We ran r²SCAN on Sb at the In position in bixbyite In$_{2}$O$_{3}$ [Ia-3] (charge +2, on the In site with 6 O at 2.18 Å, atom: In with 6 O at 2.10 to 2.33 Å, 3.4 Å from the defect) and found that its QTAIM atomic charge of In in the ground state is 1.93 e and its defect-induced change in the Bader charge on indium is 0.00 e.

When a surface In atom (bonded to 3 As, and to Cl of the adsorbate; 0.3 Å below the adsorbate-free surface's top heavy atom) beside the adsorbed product of the step MoO2Cl2 → MoO2Cl* + Cl* on bare InAs(110) (coverage 0.64 per nm²) is calculated with r2SCAN on r2SCAN+rVV10 geometries (remark: the product may have lower forms), the atoms-in-molecules (AIM) charge on In in the ground state is 0.99 e and the Bader charge on core-ionised In, counting the hole's positive charge is 1.12 e.

We ran r²SCAN on the Si–P complex (Si$_{In}$–P$_{In}$) in indium phosphide InP (charge +1, atom: In with 4 P at 2.54 to 2.64 Å, 4.1 Å from the defect) and found that its QTAIM atomic charge of In in the ground state is 0.83 e and its defect-induced change in the Bader charge on indium is 0.01 e.

When In at the Si position in cobalt silicide CoSi$_{2}$ [Fm-3m] is calculated with r²SCAN, the q$_{Bader}$(In) is 0.57 e, the In site moment, m(In) is 0 Bohr magnetons, the d$_{min}$(In-Co) is 2.45 Å and the d$_{min}$(In-Si) is 2.73 Å.

We ran r²SCAN on In diffusing by the vacancy mechanism in ScAl intermetallic [Pm-3m] (on Al's site, paired with a vacancy of Al) and found that its Bader charge on In at the saddle point is -1.45 e, its local magnetic moment on In in the transition state is 0 Bohr magnetons, its relaxation volume at the saddle point is 15.3 Å^3, its nearest indium-scandium distance at the transition state is 2.96 Å and its nearest indium-aluminum distance at the transition state is 3.21 Å.

We ran r²SCAN on In at the Al position in RuAl intermetallic [Pm-3m] and found that its q$_{Bader}$(In) is 0.53 e, its In site moment, m(In) is 0 Bohr magnetons, its d$_{min}$(In-Ru) is 2.65 Å and its d$_{min}$(In-Al) is 3.00 Å.

We ran r²SCAN on cleavage through a sheet of In on Rh sites in the (111) plane of Rh [Fm-3m] (4.0 In per nm² or 1 per 4 primitive cells of the plane, neutral cell, cut between atomic planes 2.19 Å apart, with In on the relaxed surface after cleaving) (remark: r2SCAN probably overstates the clean faces' magnetism) and found that its q$_{Bader}$(In) is 0.64 e, its d$_{min}$(In-Rh) is 2.742 Å and its height h_In above the highest host surface atom is 0.54 Å.

We ran r²SCAN on In diffusing by the vacancy mechanism in molybdenum carbide Mo$_{2}$C [Pbcn] (on Mo's site, paired with a vacancy of Mo, axes a < c < b) and found that its Bader charge on In in the most stable configuration is 0.69 e, its magnetic moment of In in the lowest-energy state is 0 Bohr magnetons, its defect-induced volume change upon relaxation, lowest-energy state is -0.6 Å^3, its minimum In-C distance in the ground state is 2.64 Å and its minimum In-Mo distance in the ground state is 2.68 Å.

When In at the Ni position in nickel silicide Ni$_{3}$Si [Pm-3m] is calculated with r²SCAN, the q$_{Bader}$(In) is 0.48 e, the In site moment, m(In) is 0 Bohr magnetons, the Ω$_{rel}$ is 11.0 Å^3, the d$_{min}$(In-Ni) is 2.51 Å and the d$_{min}$(In-Si) is 2.67 Å.

When In at the Ni position in nickel silicide Ni$_{2}$Si [Pnma] (the lowest of the inequivalent sites) is calculated with r²SCAN, the q$_{Bader}$(In) is 0.63 e, the In site moment, m(In) is 0 Bohr magnetons, the Ω$_{rel}$ is 12.5 Å^3, the d$_{min}$(In-Ni) is 2.57 Å and the d$_{min}$(In-Si) is 2.59 Å.

We ran r²SCAN on In diffusing by the vacancy mechanism in rhodium silicide RhSi [Pnma] (on Si's site, paired with a vacancy of Si, axes b < a < c) and found that its Bader charge on In at the saddle point is 0.64 e, its local magnetic moment on In in the transition state is 0 Bohr magnetons, its relaxation volume at the saddle point is 7.6 Å^3, its nearest indium-silicon distance at the transition state is 2.48 Å and its nearest indium-rhodium distance at the transition state is 2.50 Å.

When a surface In atom (bonded to 3 As, and to Cl of the adsorbate; 0.3 Å below the adsorbate-free surface's top heavy atom) beside reacted HCl (split into Cl (on In) and H (on As)) on bare In0.5Ga0.5As(110) (coverage 0.69 per nm²) is calculated with r2SCAN on r2SCAN+rVV10 geometries (remark: the alloy is an ordered stand-in; other products may be lower), the atoms-in-molecules (AIM) charge on In in the ground state is 0.97 e and the Bader charge on core-ionised In, counting the hole's positive charge is 1.09 e.